r²SCAN+rVV10 run on orthorhombic Te2SO7 (110) covered by trigonal SrMg2As2 (0001) finished: work of separation = 0.956 J m-2, minimum atom–atom distance between film and substrate = 1.94 Å, interface dipole = -1.44 eV
HSE06+SOC run on interface of In0.1875Al0.0625Ga0.75As with AlAs0.75Sb0.25 on a (001) GaAs substrate finished: CBO (second layer relative to the first layer) = 0.161 eV, VBO (first layer relative to the second layer) = 0.123 eV, theoretical band gap of the first layer = 1.12 eV, theoretical band gap of the second layer = 1.41 eV